Computed values

C1 Pb2 Tb4 in I4/mmm, #139, interstitial Mg atom (Mg(i)) / r²SCAN (remark: 4f moments left out) / binding energy of an extra magnesium atom to the host lattice -0.74 eV / insertion voltage for a single Mg atom -0.37 V / relaxation volume of one Mg interstitial 14.5 Å3 / change in the cell's net magnetic moment due to a single magnesium interstitial 0.00 μ_B
B3 Hf2 in Cmcm, #63, interstitial Mg atom (Mg(i)) / r²SCAN (remark: with one B atom pushed out of its site, with the framework broken) / binding energy of an extra magnesium atom to the host lattice -6.33 eV
ordered Cd0.875Zn0.125Te in F-43m, #216, interstitial Mg atom (Mg(i)) / r2SCAN+rVV10 (remark: with one Cd atom pushed out of its site, with the framework broken) / binding energy of an extra magnesium atom to the host lattice -0.84 eV
C4 Hf1 Nb5 in C2/m, #12, interstitial Mg atom (Mg(i)) / r²SCAN / binding energy of an extra magnesium atom to the host lattice -4.67 eV / insertion voltage for a single Mg atom -2.33 V / relaxation volume of one Mg interstitial 13.1 Å3 / change in the cell's net magnetic moment due to a single magnesium interstitial 0.00 μ_B
Hf1 N4 Sc3 in Cmmm, #65, interstitial Mg atom (Mg(i)) / r²SCAN / binding energy of an extra magnesium atom to the host lattice -7.08 eV / insertion voltage for a single Mg atom -3.54 V / relaxation volume of one Mg interstitial 15.3 Å3 / change in the cell's net magnetic moment due to a single magnesium interstitial 0.00 μ_B
Gd3Al5O12 in Ia-3d, interstitial Mg / r²SCAN (remark: with the framework broken) / binding energy of an extra magnesium atom to the host lattice -5.03 eV
Ge4 O9 Sr1 in P321, #150, interstitial Mg atom (Mg(i)) / r²SCAN (remark: with the framework broken) / binding energy of an extra magnesium atom to the host lattice 1.38 eV